Calculated properties

Sr6Mg2N in Fm-3m, cubic was studied in r2SCAN, where its stiffness matrix element C11 equals 28.2 GPa, its stiffness matrix element C12 equals 17.8 GPa and its stiffness matrix element C44 equals 17.9 GPa.

C18H20Cl6N2O2Pt in P-1, triclinic was studied in r2SCAN+rVV10, where its stiffness matrix element C45 equals 3.4 GPa, its stiffness matrix element C46 equals -0.3 GPa and its stiffness matrix element C56 equals -0.5 GPa.

ordered W2.5Mo0.5Cr2 in P4/mmm, tetragonal was studied in r2SCAN, where its stiffness matrix element C11 equals 522 GPa, its stiffness matrix element C12 equals 165 GPa, its stiffness matrix element C13 equals 179 GPa, its stiffness matrix element C33 equals 530 GPa, its stiffness matrix element C44 equals 117 GPa and its stiffness matrix element C66 equals 122 GPa.

Ba2ErSbO6 in Fm-3m was studied in r2SCAN, where its stiffness matrix element C11 equals 293 GPa, its stiffness matrix element C12 equals 76.9 GPa and its stiffness matrix element C44 equals 82.6 GPa.

K2NdP2S7 in P2_1/c, monoclinic was studied in r2SCAN+rVV10, where its stiffness matrix element C44 equals 13.2 GPa, its stiffness matrix element C55 equals 21.1 GPa, its stiffness matrix element C66 equals 7.3 GPa, its stiffness matrix element C15 equals 7.5 GPa, its stiffness matrix element C25 equals 5.1 GPa and its stiffness matrix element C35 equals 11.2 GPa.

Within r2SCAN+rVV10, Y4IrTe3 in Cmmm, orthorhombic is found to have a stiffness matrix element C11 of 96.9 GPa, a stiffness matrix element C12 of 36.7 GPa, a stiffness matrix element C13 of 59.6 GPa, a stiffness matrix element C22 of 120 GPa, a stiffness matrix element C23 of 27.1 GPa and a stiffness matrix element C33 of 112 GPa.

Y3Mg3Ag2Ga in P-62m, hexagonal was studied in r2SCAN, where its stiffness matrix element C11 equals 86.3 GPa, its stiffness matrix element C12 equals 38.2 GPa, its stiffness matrix element C13 equals 60.7 GPa, its stiffness matrix element C33 equals 65.7 GPa and its stiffness matrix element C44 equals 46.1 GPa.

Within r2SCAN, Ho2CoGe2 in C2/m, monoclinic is found to have a stiffness matrix element C44 of 62.2 GPa, a stiffness matrix element C55 of 52.0 GPa, a stiffness matrix element C66 of 73.1 GPa, a stiffness matrix element C15 of -2.1 GPa, a stiffness matrix element C25 of 0.8 GPa and a stiffness matrix element C35 of 7.2 GPa.

ordered Au3In0.5Ga0.5 in P4/mmm, tetragonal was studied in r2SCAN, where its stiffness matrix element C11 equals 134 GPa, its stiffness matrix element C12 equals 126 GPa, its stiffness matrix element C13 equals 128 GPa, its stiffness matrix element C33 equals 143 GPa, its stiffness matrix element C44 equals 13.3 GPa and its stiffness matrix element C66 equals 9.6 GPa.

CdBiSb in C2, monoclinic was studied in r2SCAN+rVV10, where its stiffness matrix element C11 equals 56.3 GPa, its stiffness matrix element C12 equals 32.2 GPa, its stiffness matrix element C13 equals 20.8 GPa, its stiffness matrix element C22 equals 78.6 GPa, its stiffness matrix element C23 equals 12.4 GPa and its stiffness matrix element C33 equals 67.5 GPa.

Ca2CoSi2 in C2/m, monoclinic was studied in r2SCAN, where its stiffness matrix element C44 equals 54.7 GPa, its stiffness matrix element C55 equals 46.0 GPa, its stiffness matrix element C66 equals 49.8 GPa, its stiffness matrix element C15 equals -14.5 GPa, its stiffness matrix element C25 equals 9.7 GPa and its stiffness matrix element C35 equals -6.4 GPa.

Within r2SCAN, La8Mg2Al in C2/m, monoclinic is found to have a stiffness matrix element C11 of 63.3 GPa, a stiffness matrix element C12 of 16.5 GPa, a stiffness matrix element C13 of 11.9 GPa, a stiffness matrix element C22 of 59.2 GPa, a stiffness matrix element C23 of 22.8 GPa and a stiffness matrix element C33 of 62.6 GPa.

LaYNiPt in Amm2, orthorhombic was studied in r2SCAN, where its stiffness matrix element C44 equals 26.4 GPa, its stiffness matrix element C55 equals 34.6 GPa and its stiffness matrix element C66 equals 26.7 GPa.

Within r2SCAN, AgAlMo2O8 in C2/c, monoclinic is found to have a stiffness matrix element C46 of 5.1 GPa.

Within r2SCAN, Co13Ni2 in P-1 is found to have a stiffness matrix element C24 of 0.0 GPa, a stiffness matrix element C25 of -2.0 GPa, a stiffness matrix element C26 of -23.4 GPa, a stiffness matrix element C34 of -0.5 GPa, a stiffness matrix element C35 of 0.2 GPa and a stiffness matrix element C36 of -46.1 GPa.

Within r2SCAN, YScCu10 in Pmmm, orthorhombic is found to have a stiffness matrix element C44 of 47.1 GPa, a stiffness matrix element C55 of 49.4 GPa and a stiffness matrix element C66 of 50.5 GPa.

Within r2SCAN, CaPt(BO3)2 in R-3 is found to have a stiffness matrix element C15 of -11.2 GPa.

TmNiP in P6_3/mmc, hexagonal was studied in r2SCAN, where its stiffness matrix element C11 equals 268 GPa, its stiffness matrix element C12 equals 116 GPa, its stiffness matrix element C13 equals 92.5 GPa, its stiffness matrix element C33 equals 164 GPa and its stiffness matrix element C44 equals 76.2 GPa.

Mg3Ga4Al2 in C2/m, monoclinic was studied in r2SCAN, where its stiffness matrix element C11 equals 86.1 GPa, its stiffness matrix element C12 equals 32.4 GPa, its stiffness matrix element C13 equals 46.8 GPa, its stiffness matrix element C22 equals 107 GPa, its stiffness matrix element C23 equals 41.0 GPa and its stiffness matrix element C33 equals 111 GPa.

V4O7F5 in P1, triclinic was studied in r2SCAN+U, where its stiffness matrix element C45 equals -4.6 GPa, its stiffness matrix element C46 equals -2.8 GPa and its stiffness matrix element C56 equals 6.4 GPa.

Within r2SCAN, MgTaPd6 in P4/mmm, tetragonal is found to have a stiffness matrix element C11 of 296 GPa, a stiffness matrix element C12 of 87.1 GPa, a stiffness matrix element C13 of 148 GPa, a stiffness matrix element C33 of 264 GPa, a stiffness matrix element C44 of 115 GPa and a stiffness matrix element C66 of 49.9 GPa.

Ca5Si2N6 in C2/c, monoclinic was studied in r2SCAN, where its stiffness matrix element C44 equals 57.2 GPa, its stiffness matrix element C55 equals 62.9 GPa, its stiffness matrix element C66 equals 59.2 GPa, its stiffness matrix element C15 equals -7.7 GPa, its stiffness matrix element C25 equals 0.5 GPa and its stiffness matrix element C35 equals -28.3 GPa.

MgRh2IrO6 in R3, rhombohedral was studied in r2SCAN, where its stiffness matrix element C11 equals 337 GPa, its stiffness matrix element C12 equals 169 GPa, its stiffness matrix element C13 equals 177 GPa, its stiffness matrix element C33 equals 261 GPa, its stiffness matrix element C44 equals 129 GPa and its stiffness matrix element C14 equals -10.4 GPa.

Within r2SCAN, YbP5 in P21 is found to have a stiffness matrix element C44 of 38.3 GPa, a stiffness matrix element C55 of 43.6 GPa, a stiffness matrix element C66 of 33.0 GPa, a stiffness matrix element C15 of -5.4 GPa, a stiffness matrix element C25 of -1.3 GPa and a stiffness matrix element C35 of -8.7 GPa.